First-principles data

According to GGA-PBEsol, ZrSnGe2O8 (P-1) (remark: doubtful: the cell and its end members may not have kept one structure) has a formation energy referenced to the P21/c phases of SnGeO4 and ZrGeO4 of -3.616 meV per atom.